DFT results

According to r2SCAN ΔSCF on r2SCAN+rVV10 geometries, a surface Rh atom (bonded to 9 Rh, and to C of the adsorbate; 0.1 Å above the adsorbate-free surface's top heavy atom) beside intact adsorbed acetone on bare Rh(111) (coverage 1.01 per nm²) has a Rh 3d5/2 binding energy (referenced to the Fermi level, calibrated to one measured line) of 306.97 eV, a binding energy offset of the rhodium 3d5/2 photoemission peak from the substrate's own peak of -0.25 eV, an initial-state contribution to the Rh 3d5/2 core-level shift relative to the substrate peak of -0.51 eV and a Rh 3d5/2 core-level shift from the substrate line (final-state part only) of 0.26 eV.